First-principles data

ZrTiO4 in I-4m2, -1.2% uniaxial strain along [110] by DFT-LDA => average volume per atom 12.5 Å³/atom